bare α-quartz SiO2(0001), closed by siloxane bridges, band of the Si-O stretch of O bonded to Hf and Si (mixed with the motion of the slab's own bonds; one mode per cell) at the reacting site after the step HfCl4 → HfCl3* + Cl*, lateral cell size 1.4 nm² by r2SCAN+rVV10 (remark: the product may have lower forms) → average length of the stretching bonds 1.607 Å, longitudinal interatomic force constant (Cartesian IFC) of the bond 26.2 eV/Å², contribution of the assigned motion to the band 59 %
otherwise H-covered Si(110), band of the Si-H stretch of SiH bonded to three Si (2 modes per cell) at the reacting site after the step SiH2Cl2(g) → SiH2Cl* + Cl* (at two bonded surface atoms (bare Si and bare Si)), 1.3 nm² cell by r2SCAN+rVV10 (remark: the product may have lower forms) → average length of the stretching bonds 1.490 Å, longitudinal interatomic force constant (Cartesian IFC) of the bond 16.2 eV/Å²